GeSeS [Cc] by DFT-PBEsol (remark: doubtful: it includes the strain energy of another functional's geometry) → mixing energy relative to GeSe2 and GeS2 in the Fdd2 structure 0.147 meV/atom
Ge6Se7S5 [P1] by hybrid DFT (HSE06) (remark: doubtful: it includes the strain energy of another functional's geometry) → mixing energy relative to GeSe2 and GeS2 in the Fdd2 structure 5.229 meV/atom